Computed values

With PBEsol ΔSCF on r2SCAN+rVV10 geometries, we obtain for a surface N atom (bonded to 2 H and Si, and to C of the adsorbate; donating 2 H bonds to N; 0.7 Å below the adsorbate-free surface's top heavy atom) beside intact adsorbed butanal on non-crystalline Si₂N₂O with 1.7 NH₂, 3.4 OH and 3.4 NH terminations per nm² (coverage 0.85 × 10¹⁴ cm⁻²) (remark: its lab check passed, but had no case like this; one small patch, and a learned potential made the glass; the surface is metastable, as it has a lower form) an EB(N 1s) (adsorbate-free surface E_vac = 0, calibrated to one experimental line) of 404.72 eV and a N 1s BE shift from the substrate signal of 2.43 eV. With PBEsol ΔSCF on r2SCAN+rVV10 geometries, we obtain for a surface N atom (bonded to H and 2 Si; donating an H bond to N; level with the adsorbate-free surface's top heavy atom) beside reacted acetylacetone (enol) (split into C5H7O2 (on Si) and H (on N)) on bare β-Si3N4(10-10) (coverage 0.76 per nm²) (remark: its lab check passed, but had no case like this; other products may be lower) an EB(N 1s) (adsorbate-free surface E_vac = 0, calibrated to one experimental line) of 403.23 eV and a N 1s BE shift from the substrate signal of -0.43 eV. With HSE06 ΔSCF on r2SCAN+rVV10 geometries, we obtain for an N atom (bonded to 2 H and C, and to Al of the surface; donating 2 H bonds to F) of intact adsorbed aniline on AlN(0001), with three F for every four top Al atoms (coverage 1.00 per nm²) (remark: its lab check passed, but had no case like this; the slab has an unscreened polarization field; the slab's own field lowers the top's lines by roughly 0.55 eV against the substrate's; a bond of the surface opens) an EB(N 1s) (adsorbate-free surface E_vac = 0, calibrated to one experimental line) of 407.11 eV and a N 1s BE shift from the substrate signal of 3.62 eV. With PBEsol ΔSCF on r2SCAN+rVV10 geometries, we obtain for an N atom (bonded to 2 C and Si, and to Al of the surface; N-C 1.49 Å, N-Si 1.79 Å, N-surface Al 2.22 Å) of intact adsorbed SiMe2(NMe2)2 on a-Al₂O₃ with F coverage of 7.2 nm⁻² (coverage 0.90 × 10¹⁴ cm⁻²) (remark: its lab check passed, but had no case like this; one small patch, and a learned potential made the glass; the surface is metastable, as it has a lower form) an EB(N 1s) (adsorbate-free surface E_vac = 0, calibrated to one experimental line) of 406.35 eV.